Simulation summary

With PET-MAD-S 1.6 (machine-learned potential), we obtain for hexagonal ScSeF (P6₃/mmc) an average volume per atom of 16 A^3/atom.
With r²SCAN+D3(BJ)-ATM+SOC, we obtain for monoclinic Rb₂AuCuSe₂ (C2/m) (+2% uniaxial strain along [001]) an average volume per atom of 34 A^3/atom.
Calculations on tetragonal ordered Ta₀.₅Nb₀.₅W₀.₅Mo₀.₅ (I4/mmm) with r²SCAN+SOC yield an average volume per atom of 17 A^3/atom.
With SCAN+rVV10, we obtain for tetragonal NaMgP (P4/nmm) an average volume per atom of 21 A^3/atom.
Calculations on HfTi2In (P4/mmm) with DFT-PBEsol yield an average volume per atom of 19 A^3/atom.
With optPBE-vdW, we obtain for rhombohedral ordered Hg₀.₆Zn₀.₄Se (R3m) an average volume per atom of 28 A^3/atom.
With rVV10, we obtain for monoclinic ZnN₆ (P2₁/c) (+1% biaxial strain in the (100) plane) an average volume per atom of 14 A^3/atom.
With PET-OMat-S (machine-learned potential), we obtain for monoclinic BaAg₂SiSe₂Te₂ (C2) an average volume per atom of 30 A^3/atom.